First-principles data

Within r2SCAN, Ta3Ir4Al in P4/mmm is found to have a real part of the dielectric constant at a wavelength of 633 nm of 13 and an ε_2 at 633 nm of 15.

Within r2SCAN, FeCo2Ni in P4/mmm is found to have a μ_Fe of 2.98 μ_B, a μ_Co of 1.91 μ_B and a μ_Ni of 0.71 μ_B.

CsKReS4 in P2_1/m was studied in r²SCAN+rVV10, where its E_form equals -1.0 eV per atom.

Ti3NbAl2C2 in P3m1 was studied in r2SCAN, where its number of electrons in occupied 2p states per C atom equals 3.3 and its C 2p-band center vs. E_F (occupied states) equals -3.60 eV.

Within r2SCAN, NbMnPd6 in P4/mmm is found to have an absorptive part ε_2 of the interband dielectric function averaged from 800 to 2500 nm of 30.

Within r²SCAN+rVV10, Cs2As2Te5 in P-1 is found to have a nearest-neighbour bond length d(As–Te) of 2.63 Å and a nearest-neighbour bond length d(Cs–As) of 3.74 Å.

Within r2SCAN, Sc3Ni2Al4 in P-6 (remark: metallic, and in good metals electrons carry most of the heat) is found to have a B/G of 1.76, a longitudinal speed of sound of 6.81 km s⁻¹, a transverse sound velocity of 3.87 km s⁻¹, an average sound speed v_avg of 4.30 km s⁻¹, a θ_D of 502 K and a lower limit of lattice thermal conductivity of 1.2 W m-1 K-1.

Hf3Ni2Rh2As4 in Pm was studied in r2SCAN, where its nearest-neighbour bond length d(Ni–As) equals 2.32 Å, its nearest-neighbour bond length d(Rh–As) equals 2.45 Å and its nearest-neighbour bond length d(Hf–As) equals 2.60 Å.

Within r²SCAN+U, CrCl2 (chromium(II) chloride) in Pnnm is found to have an E_form of -1.3 eV per atom. In experiments on CrCl2 (Pnnm), the formation enthalpy is -94.5 kcal/mol, or -1.37 eV/atom (orthorhombic, 298 K).

Within r²SCAN+rVV10, YGaF6 in C2/m (remark: elastically unstable) is found to have a density of 4.51 g cm⁻³.

Within HSE06, Rb2Bi(ClO4)5 in P-1 is found to have a calculated lowest direct bandgap of 6.08 eV, a calculated E_g (with SOC) of 4.86 eV and a calculated lowest direct energy gap with spin–orbit effects of 4.86 eV.

BaCu(SeO3)2 in P21/c was studied in r²SCAN+U, where its opposite-spin valence band edge below the VBM equals 0.33 eV and its CBM offset between the two spin channels equals 2.17 eV.

K2ZrAs2O6 in P-3m1 was studied in r2SCAN, where its valence-band separation E_v1 − E_v2 equals 0.76 eV.

Within HSE06, Ti2RhIrSb2 in Pm is found to have a calculated lowest direct bandgap of 1.59 eV, a calculated E_g (with SOC) of 1.52 eV and a calculated lowest direct energy gap with spin–orbit effects of 1.52 eV.

Within r2SCAN, VMo2Cr in F-43m is found to have a calculated band gap of 0.0 eV.

BaCdScF7 in Cmcm was studied in r2SCAN, where its number of electrons in occupied 5p states per Ba atom equals 6.0, its centre of gravity of the occupied Ba 5p states with respect to the top of the valence band equals -8.60 eV, its number of electrons in occupied 4d states per Cd atom equals 10, its centre of gravity of the occupied Cd 4d states with respect to the top of the valence band equals -4.80 eV, its number of electrons in occupied 3d states per Sc atom equals 1.0 and its centre of gravity of the occupied Sc 3d states with respect to the top of the valence band equals -2.33 eV.

Cu3Zn2Ga in Cmmm was studied in r2SCAN, where its L* (CIELAB colour) equals 80, its colour parameter a* equals 2, its b* (CIELAB color) equals -2 and its colour coordinate C* (CIELAB) equals 2.

Within r2SCAN, Mg3PdCu in Cmcm is found to have a C_abs/V of a small sphere in water (400–700 nm) of 22 μm²/μm³ and a C_abs/V of a small sphere in water (700–1350 nm) of 2.7 μm²/μm³.

Within r2SCAN, K2TcO4 in C2/m is found to have an average volume of potassium atoms by Bader partitioning of 19.6 Å³, an average volume of technetium atoms by Bader partitioning of 12.7 Å³ and an average volume of oxygen atoms by Bader partitioning of 18.4 Å³.

Within r²SCAN+rVV10, Cs2RuBr2F4 in Fmmm is found to have a spacing between the uppermost valence band and the next one of like spin of 0.59 eV.

Ti3Mn2 in P4/mmm was studied in r2SCAN, where its E_form equals -0.1 eV per atom.

Within r2SCAN, Fe3Co in R-3m is found to have an E_form of -0.1 eV per atom.

HfIr2 in I4_1/amd was studied in r2SCAN, where its plasma energy equals 4.77 eV, its RMS Fermi velocity equals 5.17 ×10⁵ m/s, its ρ·λ equals 11.5 ×10⁻¹⁶ Ω m², its lowest Drude plasma frequency equals 2.84 eV, its ω_p,max equals 5.48 eV and its resistivity × MFP along the best axis equals 8.72 ×10⁻¹⁶ Ω m².

Within r2SCAN, UNi2In in Fm-3m is found to have a L* (CIELAB colour) of 78, a colour parameter a* of -5, a b* (CIELAB color) of 6 and a colour coordinate C* (CIELAB) of 8.

Within r2SCAN, Sr2AuIn7 in P4mm is found to have an average volume of strontium atoms by Bader partitioning of 21.9 Å³, an average volume of gold atoms by Bader partitioning of 31.0 Å³ and an average volume of indium atoms by Bader partitioning of 28.8 Å³.

The 193Ir Mössbauer parameters of TlIrCl6 in R-3m was studied in r²SCAN+rVV10, where its Ir Mössbauer isomer shift with respect to iridium metal equals -1.57 mm/s.

ZnIn9Bi2 in P4/mmm was studied in r2SCAN, where its number of electrons in occupied 6s states per Bi atom equals 1.8, its Bi 6s-band center vs. E_F (occupied states) equals -10.66 eV, its number of electrons in occupied 6p states per Bi atom equals 3.1 and its Bi 6p-band center vs. E_F (occupied states) equals -2.56 eV.

RbGa3I4 in Cmmm was studied in r²SCAN+rVV10, where its electric field gradient (EFG) V_zz at rubidium nuclei equals 0.95 ×10²¹ V/m², its Rb-site field-gradient asymmetry parameter equals 0.78, its magnitude of C_Q(Rb) equals 3.08 MHz and its highest-frequency Rb NQR line equals 1.69 MHz.

Within r²SCAN+rVV10, La4P2Cl3 in P-3m1 is found to have an average volume of lanthanum atoms by Bader partitioning of 23.3 Å³, an average volume of phosphorus atoms by Bader partitioning of 31.2 Å³ and an average volume of chlorine atoms by Bader partitioning of 31.2 Å³.

Sc2Ni2Zn in C2/c was studied in r2SCAN, where its Sc 3d projected DOS at the Fermi level (states/eV per Sc atom) equals 0.81, its Ni 3d projected DOS at the Fermi level (states/eV per Ni atom) equals 0.36 and its Zn 3d projected DOS at the Fermi level (states/eV per Zn atom) equals 0.012.

Within r²SCAN shifted to the HSE06 gap, CsLaO2 in R-3m is found to have a long-wavelength index of refraction of 1.91, an optical dielectric constant of 3.65, an index of refraction at 589 nm of 1.95, a long-wavelength refractive-index anisotropy of 0.062, a birefringence at 589 nm of 0.067 and a reciprocal dispersive power of 34.

Ca2MgCu2 in Immm was studied in r2SCAN, where its bandwidth of hyperbolic dispersion equals 0.00 eV and its absorptive part ε_2 of the interband dielectric function averaged from 800 to 2500 nm equals 31.